Calculated properties

DFT (PBEsol) run on Ge1 Hf2 O3 [#187] finished: mass density = 10.10 g cm⁻³, mean nearest-neighbour distance = 2.263 Å, lattice constant a = 3.033 Å, unit-cell edge length c = 9.854 Å, mean bond length between the Hf site and its 6 nearest neighbours = 2.207 Å
DFT-LDA run on Cu1 Ru7 [#123] finished: mass density = 12.09 g cm⁻³, mean nearest-neighbour distance = 2.564 Å, lattice constant a = 4.370 Å, unit-cell edge length c = 5.545 Å, mean bond length between the Cu site and its 10 nearest neighbours = 2.586 Å
DFT (PBEsol) run on C1 N1 Nb2 [#74] finished: mass density = 8.154 g cm⁻³, mean nearest-neighbour distance = 2.180 Å, lattice constant a = 6.252 Å, unit cell dimension b = 8.836 Å, unit-cell edge length c = 6.248 Å
DFT (PBEsol) run on In4 N8 Sb3 Y1 [#156] finished: mass density = 6.345 g cm⁻³, mean nearest-neighbour distance = 2.177 Å, lattice constant a = 3.660 Å, unit-cell edge length c = 23.13 Å, mean bond length between the Sb site and its 4 nearest neighbours = 2.251 Å
DFT (PBE) run on Cu2 Mg1 Se4 Sn1 [#12] finished: mass density = 5.773 g cm⁻³, mean nearest-neighbour distance = 2.594 Å, lattice constant a = 12.69 Å, unit cell dimension b = 3.764 Å, unit-cell edge length c = 7.085 Å, lattice parameter β (conventional cell) = 94.77 ° [observed: Cu2 Mg1 Se4 Sn1 (tetragonal, I-42m): density = 5.197 g/cm³ (X-ray density)]
DFT (PBE) run on Al3 C2 F1 [#115] finished: mass density = 3.135 g cm⁻³, mean nearest-neighbour distance = 2.135 Å, lattice constant a = 2.904 Å, unit-cell edge length c = 7.790 Å, mean radius of the first coordination shell around the aluminum site = 2.166 Å
DFT (PBE) run on Cd6 S1 Se5 [#12] finished: mass density = 6.556 g cm⁻³, mean nearest-neighbour distance = 2.815 Å, lattice constant a = 6.990 Å, unit cell dimension b = 12.12 Å, unit-cell edge length c = 6.989 Å, lattice parameter β (conventional cell) = 109.5 °
r2SCAN meta-GGA run on C1 Si1 Ta2 [#26] finished: mass density = 11.90 g cm⁻³, mean nearest-neighbour distance = 2.225 Å, lattice constant a = 3.154 Å, unit cell dimension b = 5.661 Å, unit-cell edge length c = 6.284 Å, mean radius of the first coordination shell around the tantalum site = 2.709 Å
DFT (PBEsol) run on Al1 Ga1 N4 Y2 [#156] finished: mass density = 4.802 g cm⁻³, mean nearest-neighbour distance = 2.021 Å, lattice constant a = 3.447 Å, unit-cell edge length c = 22.22 Å, mean bond length between the Y site and its 4 nearest neighbours = 2.193 Å
r2SCAN meta-GGA run on Hf1 O4 Sn1 [#123] finished: mass density = 9.259 g cm⁻³, mean nearest-neighbour distance = 2.189 Å, lattice constant a = 3.578 Å, unit-cell edge length c = 5.060 Å, mean bond length between the Sn site and its 8 nearest neighbours = 2.194 Å
DFT (PBEsol) run on hexagonal close-packed columbium finished: mass density = 8.586 g cm⁻³, mean nearest-neighbour distance = 2.832 Å, lattice constant a = 2.832 Å, unit-cell edge length c = 5.174 Å, mean bond length between the Nb site and its 12 nearest neighbours = 2.946 Å [observed: Nb (cubic, Im-3m): density = 8.57 g/cm³ (298 K)]
DFT-LDA run on cubic caesium lead bromide [#221], (001) in-plane biaxial strain of -0.75% finished: mass density = 5.036 g cm⁻³, mean nearest-neighbour distance = 3.115 Å, shortest Cs nearest-neighbour distance = 4.061 Å, maximum distance from Cs to its first-shell neighbors = 4.080 Å, strain along the (001) plane normal = 0.174 % [observed: unstrained CsPbBr3 (orthorhombic, Pnma): density = 4.86 g/cm³]
r2SCAN meta-GGA run on simple cubic germanium finished: mass density = 6.279 g cm⁻³, mean nearest-neighbour distance = 2.678 Å, lattice constant a = 2.678 Å, mean bond length between the Ge site and its 6 nearest neighbours = 2.678 Å [observed: Ge (α, Fd-3m): density = 5.32 g/cm³]
DFT (PBE) run on defect chalcopyrite mercury gallium sulfide [#82] finished: mass density = 4.689 g cm⁻³, mean nearest-neighbour distance = 2.352 Å, lattice constant a = 5.645 Å, unit-cell edge length c = 10.41 Å, mean bond length between the S site and its 3 nearest neighbours = 2.405 Å [observed: density = 4.95 g/cm³ (direct experimental density, not x-ray), a = 5.507, c = 10.23 Å (defect chalcopyrite, 298 K)]
DFT (PBE) run on spinel ZnCr2S4 [Fd-3m], -1.6% biaxial strain in the (001) plane finished: mass density = 3.981 g cm⁻³, mean nearest-neighbour distance = 2.353 Å, shortest Cr nearest-neighbour distance = 2.390 Å, maximum distance from Cr to its first-shell neighbors = 2.411 Å, strain along the (001) plane normal = 1.592 % [observed: unstrained ZnCr2S4 (kalininite, Fd-3m): density = 4.04 g/cm³]
DFT (PBE) run on S5 Ta2 [#59] finished: mass density = 3.929 g cm⁻³, mean nearest-neighbour distance = 2.271 Å, lattice constant a = 4.606 Å, unit cell dimension b = 14.53 Å, unit-cell edge length c = 6.598 Å, shortest interatomic distance involving Ta = 2.147 Å
DFT (PBEsol) run on Ru2Co3Ni3 [P-4m2] finished: mass density = 10.39 g cm⁻³, mean nearest-neighbour distance = 2.498 Å, lattice constant a = 3.543 Å, unit-cell edge length c = 7.066 Å, mean bond length between the Ru site and its 12 nearest neighbours = 2.503 Å
DFT (PBE) run on C6 Mo1 Ta5 [#65] finished: mass density = 13.40 g cm⁻³, mean nearest-neighbour distance = 2.212 Å, lattice constant a = 4.457 Å, unit cell dimension b = 13.39 Å, unit-cell edge length c = 4.456 Å, mean bond length between the Mo site and its 6 nearest neighbours = 2.238 Å
DFT (PBE) run on C1 Si11 [#25] finished: mass density = 2.394 g cm⁻³, mean nearest-neighbour distance = 2.217 Å, lattice constant a = 3.734 Å, unit cell dimension b = 11.31 Å, unit-cell edge length c = 5.273 Å, mean bond length between the C site and its 4 nearest neighbours = 2.037 Å
r2SCAN meta-GGA run on Al6 As1 N5 [#8] finished: mass density = 3.535 g cm⁻³, mean nearest-neighbour distance = 1.937 Å, lattice constant a = 11.89 Å, unit cell dimension b = 3.258 Å, unit-cell edge length c = 7.729 Å, lattice parameter β (conventional cell) = 105.6 °
DFT (PBEsol) run on Ga2 N1 P1 [#160] finished: mass density = 4.926 g cm⁻³, mean nearest-neighbour distance = 2.064 Å, lattice constant a = 3.510 Å, unit-cell edge length c = 17.48 Å, mean radius of the first coordination shell around the gallium site = 2.119 Å
DFT (PBE) run on cubic perovskite monostrontium ruthenate (remark: not the ground state) finished: mass density = 6.263 g cm⁻³, mean nearest-neighbour distance = 2.152 Å, lattice constant a = 3.974 Å, mean bond length between the Ru site and its 6 nearest neighbours = 1.987 Å [observed: SrRuO3 (orthorhombic, Pnma): density = 6.484 g/cm³]
DFT (PBE) run on Al4 As1 O3 P1 [#187] finished: mass density = 3.318 g cm⁻³, mean nearest-neighbour distance = 2.164 Å, lattice constant a = 6.743 Å, unit-cell edge length c = 3.328 Å, mean bond length between the O site and its 4 nearest neighbours = 2.185 Å
PBE+D3(BJ) run on Hf2 S7 Se1 Sn2 [#156] finished: mass density = 5.534 g cm⁻³, mean nearest-neighbour distance = 2.571 Å, lattice constant a = 3.651 Å, unit-cell edge length c = 23.33 Å, mean bond length between the Hf site and its 6 nearest neighbours = 2.548 Å